Computed values

At the LAK ΔSCF on r²SCAN geometries level, a Ga atom (with a share of the trapped electrons; neighbours O at 1.92, 2.01 and 2.09 Å; nearest metal Zn at 2.44 Å; 1.55 Å from the defect) at an O vacancy (charge 0; the missing O was bonded to 2 Ga and 1 Zn; nearest metals Zn at 1.5 Å, Ga at 1.5 Å, Ga at 2.6 Å, In at 3.3 Å and In at 3.8 Å) in amorphous InGaZnO4 of low density (5.24 g/cm³) (remark: not checked against measurements; a learned potential made the glass; includes a lasting rearrangement of the glass) shows a core-electron binding energy shift ΔCEBE of Ga 2p from the Ga mean in the defect-free film of -0.31 eV.
According to RPBE//r²SCAN+rVV10, the etch step (*O)3Si(OH) + HF(g) → (*O)2SiF(OH) + *OH (HF breaking the Si-O back bond) on hydroxylated α-cristobalite SiO$_{2}$(101) with 4.9 single silanols per nm² (surface unit cell of 1.63 nm²) (remark: not checked against measurements) has a binding energy of the reactant on the surface before reaction (negative if bound) of -0.40 eV, an E(product) − E(separated reactants) of 0.70 eV and a reaction energy relative to the separated reactants, at the most favorable site found of -0.09 eV.